{"compound": "WMo6", "space_group": "C2/m", "method": "PET-OMat-S (machine-learned potential)", "volume [Å^3/atom]": 16}
{"compound": "monoclinic Zr2HfN3", "space_group": "C2/m, monoclinic", "method": "PBE", "volume [Å^3/atom]": 12}
{"compound": "fluorite-type CuAl2 (110) surface", "system": "film 6.1 angstroms in thickness", "method": "PBE+D3", "workfunction [eV]": 4.4}
{"compound": "cubic OsMnTi2", "space_group": "Fm-3m, cubic", "method": "RPBE", "magnetic moment [Bohr magnetons per atom]": 0.2}
{"compound": "Co2Al5", "space_group": "C2/m", "system": "(100) surface, 8.4 Å film", "method": "WC", "density of electronic states g(E) within roughly 0.2 eV on either side of the Fermi level [states/eV per atom]": 0.422}
{"compound": "tetragonal GaIn2P3 (100) surface", "space_group": "I-4m2, tetragonal", "system": "film 8.1 angstroms in thickness", "method": "PBEsol", "E_vac − E_CBM [eV]": 4.1}
{"compound": "CoNiSi", "space_group": "F-43m", "system": "Al substituting for Ni, 1 in 8", "method": "PBEsol", "remark": "doubtful", "cell spin magnetic moment [μB]": 9.502}
{"compound": "Hg3STe2", "space_group": "P3m1", "system": "(11-20) surface, 4.5 Å film", "method": "PBEsol", "calculated Eg^dir [eV]": 1.250}
{"compound": "lautite (CuAsS)", "system": "(100) surface plane, film 16.9 angstroms in thickness", "method": "r2SCAN", "calculated Eg^dir [eV]": 0.335}
{"compound": "trigonal Si3Ge2Sn", "space_group": "P3m1, trigonal", "method": "MACE-MPA-0 (machine-learned potential)", "enthalpy of formation [eV/atom]": 0.1}
{"compound": "cubic Ga2RuLi (110) surface", "space_group": "Fm-3m, cubic", "system": "film 10.7 angstroms in thickness", "method": "PBEsol", "remark": "doubtful: it includes the strain energy of another functional's geometry", "specific surface energy [J m-2]": 1.2}
{"compound": "hexagonal ordered Hf0.25Zr0.75", "space_group": "P63/mmc, hexagonal", "method": "PBE", "density of electronic states g(E) within roughly 0.2 eV on either side of the Fermi level [states/eV per atom]": 0.896}
{"compound": "tetragonal BiGaSr6O2", "space_group": "P4/mmm, tetragonal", "method": "PBE", "enthalpy of formation [eV/atom]": -1.4}
{"compound": "NiAs", "system": "slab cut parallel to the (11-20) plane, approximately 7 Å thick, with Cr on the outermost Ni sites", "method": "PBEsol", "density of electronic states g(E) within roughly 0.2 eV on either side of the Fermi level [states/eV per atom]": 0.799, "spin polarisation in the vicinity of the Fermi level [%]": -1.38, "largest single-site spin moment (m_max) [μB]": 1.128}
{"compound": "rhombohedral ordered In0.5Ga0.5As0.5Sb0.5", "space_group": "R3m, rhombohedral", "method": "PBE", "volume [Å^3/atom]": 30}
{"compound": "wurtzite GaSb (11-20) surface", "system": "film 6.6 angstroms in thickness", "method": "PBE", "specific surface energy [J m-2]": 0.4}
{"compound": "HfGa2-type Al2Ti (001) surface", "system": "film 12.1 angstroms in thickness", "method": "r2SCAN", "workfunction [eV]": 4.4}
{"compound": "monoclinic AlGa2NP2", "space_group": "Cm, monoclinic", "method": "PBE", "hole conductivity effective mass (directional harmonic mean) [m0]": 0.502, "G_VRH [GPa]": 59.08, "Young's modulus E in the Hill approximation [GPa]": 147.2, "Voigt-Reuss-Hill Poisson ratio ν_VRH": 0.246, "HV (empirical estimate) [GPa]": 8.921}
{"compound": "monoclinic NbTa5C6 (100) surface", "space_group": "C2/m, monoclinic", "system": "film 4.7 angstroms in thickness", "method": "r2SCAN", "remark": "doubtful: it includes the strain energy of another functional's geometry", "specific surface energy [J m-2]": 3.6}
{"compound": "trigonal Nb6CN2", "space_group": "P-31m, trigonal", "method": "PBE", "volume [Å^3/atom]": 14}
{"compound": "HfTiO4", "space_group": "P21/m", "system": "(010) surface, 7.7 Å film", "method": "MACE-MPA-0+D3(BJ) (machine-learned potential)", "remark": "doubtful", "specific surface energy [J m-2]": 0.6}
{"compound": "monoclinic ordered Hf0.5Zr0.5Cl4", "space_group": "P2, monoclinic", "method": "LDA", "enthalpy of formation [eV/atom]": -2.2}
{"compound": "Bi2InSbTe6", "space_group": "Pm", "method": "MACE-MPA-0+D3(BJ) (machine-learned potential)", "wavenumber of the lowest-lying optical phonon at the Brillouin zone centre (negative if imaginary) [cm-1]": 39.69}
{"compound": "trigonal Nb2Ta2Sr5O15", "space_group": "P-3m1, trigonal", "method": "PBE", "remark": "doubtful: it includes the strain energy of another functional's geometry", "enthalpy of formation [eV/atom]": -2.9}
{"compound": "Na2MoO4", "space_group": "Fd-3m", "method": "r2SCAN", "D_calc [g cm⁻³]": 3.670, "mean distance to the closest neighbouring atom [angstrom]": 1.947, "cell length a [angstrom]": 9.067, "mean Mo–neighbor distance (4 nearest neighbors) [angstrom]": 1.773, "lab value": "density 3.5 g/cm³, a = 9.108 Å (spinel, 298 K)"}
{"compound": "monoclinic InTlP2S7", "space_group": "C2, monoclinic", "system": "Ge substituting for P, 25% Ge-doped", "method": "HSE06@PBE", "calculated energy of the lowest unoccupied state relative to the highest occupied state [eV]": 1.430, "cell spin magnetic moment [μB]": 1, "largest single-site spin moment (m_max) [μB]": 0.253}
{"compound": "MoReS2Te2", "space_group": "Imm2", "system": "As substituting for S (next to 2 Mo and 1 Re), 12.5% As", "method": "PBEsol", "remark": "doubtful: the average over energy may be far from the value at the Fermi level itself, and can even change the other way", "density of electronic states g(E) within roughly 0.4 eV on either side of the Fermi level [states/eV per atom]": 0.452}
{"compound": "marcasite-type FeP2", "space_group": "Pnnm, orthorhombic", "method": "PET-OMat-S (machine-learned potential)", "enthalpy of formation [eV/atom]": -0.6, "lab value": "formation enthalpy -42 kcal/mol (298 K)"}
{"compound": "trigonal ordered Ba0.5Ca0.5Ga2P2 (11-20) surface", "space_group": "P-3m1, trigonal", "system": "film 7.9 angstroms in thickness", "method": "r2SCAN", "remark": "doubtful: it includes the strain energy of another functional's geometry", "specific surface energy [J m-2]": 0.8}
{"compound": "orthorhombic Y2PF3", "space_group": "Cmmm, orthorhombic", "system": "C substituting for P, sublattice concentration 1/4", "method": "HSE06@PBE", "calculated largest gap near EF [eV]": 1.794, "calculated energy of the lowest unoccupied state relative to the highest occupied state [eV]": 1.794, "cell spin magnetic moment [μB]": 1, "largest single-site spin moment (m_max) [μB]": 0.220}
{"compound": "orthorhombic TiHfN", "space_group": "Cmmm, orthorhombic", "method": "PBEsol", "wavenumber of the lowest-lying optical phonon at the Brillouin zone centre (negative if imaginary) [cm-1]": 59.64}
{"compound": "tetragonal GaCu2BS4 (100) surface", "space_group": "I-4, tetragonal", "system": "film 7.6 angstroms in thickness", "method": "PET-MAD-S 1.6 (machine-learned potential)", "specific surface energy [J m-2]": 1.1}